[rev-vdW-DF2] Ti4TaNbP2 (#38) (remark: doubtful: it includes the strain energy of another functional's geometry): mixing energy relative to Ti2TaP and Ti2NbP in the Cmcm structure = 0.018 meV per atom